Calculated properties

CsAgSnBr4 [P21/m] | r²SCAN+rVV10 | average atomic basin volume of cesium from Bader analysis: 39.0 Å3 | average atomic basin volume of silver from Bader analysis: 23.3 Å3 | average atomic basin volume of tin from Bader analysis: 26.2 Å3 | average atomic basin volume of bromine from Bader analysis: 37.0 Å3
tetragonal Pt₅TaTi₄ [P4/mmm, no. 123] | r²SCAN | average atomic basin volume of titanium from Bader analysis: 9.8 Å3 | average atomic basin volume of tantalum from Bader analysis: 13.4 Å3 | average atomic basin volume of platinum from Bader analysis: 20.5 Å3